Formula; Symmetry; Case; Theory; Result
PbS2 (lead disulfide); Pa-3, No. 205; (100) face; r²SCAN+rVV10; surface energy 0.23 J/m²
AlHf3S6; C2/m, No. 12; -; r²SCAN+rVV10; "shear modulus 51 GPa; Young's modulus 120 GPa"
ZnGa2SnN4; Pc, No. 7; -; DFT-r2SCAN; "shear modulus 90 GPa; Young's modulus 231 GPa"
RbCuO; I4/mmm; -; r²SCAN+U; net moment 0.00 μB per atom
Ni5MnTi2O12; P1; -; r²SCANh; volume 9.6 Å³ per atom
ganomalite-type Ca2Pb3Si3O11; -; temperature: 300; DFT-r2SCAN; lattice thermal conductivity along c at 300 K by the Boltzmann equation in r2SCAN 0.84 W/(m K)
Ge2W3O13; P1, No. 1; -; DFT-r2SCAN; "shear modulus 28 GPa; Young's modulus 69 GPa"
ScBr2F; Immm, No. 71; temperature: 300; r²SCAN+rVV10; "lattice thermal conductivity in r2SCAN with dispersion forces at 300 K in the best direction 9.4 W/(m K); mean lattice thermal conductivity with one isotope of each element at 300 K by the Boltzmann equation in r2SCAN 6.20 W/(m K); share of the heat-carrying phonons' scattering that is by four-phonon collisions at 300 K by the Boltzmann equation in r2SCAN 19.0 %; free path beyond which half of the heat is carried at 300 K by the Boltzmann equation in r2SCAN 14.3 nm; lattice thermal conductivity along a at 300 K by the Boltzmann equation in r2SCAN 8.29 W/(m K); lattice thermal conductivity along b at 300 K by the Boltzmann equation in r2SCAN 9.37 W/(m K)"
MgMo5O8; P2_1/c, No. 14; -; DFT-r2SCAN; "density 6.51 g/cm³; energy above competing phases 60 meV/atom; cohesive energy 5.73 eV/atom"
HgCdIn4Se8; F-43m, No. 216; -; DFT-r2SCAN; bulk modulus 60 GPa
Sc3Zr4Tc16Zn; P3m1, No. 156; -; DFT-r2SCAN; volume 16.7 Å³ per atom
OsSiS; Pmn2_1, No. 31; -; r²SCAN+rVV10; "shear modulus 138 GPa; Young's modulus 334 GPa"